DFT results

rhombohedral ordered Si3.5Ge0.5C3 (space group R3m) by rSCAN (remark: doubtful: it includes the strain energy of another functional's geometry) -> formation enthalpy -0.13 eV atom⁻¹
tetragonal ZrS2 (space group P4_2/nmc) by SCAN (remark: doubtful: it includes the strain energy of another functional's geometry) -> formation enthalpy -1.63 eV atom⁻¹; vs expt.: ZrS2 (α, P-3m1): formation enthalpy = -1.9948 eV/atom (298 K)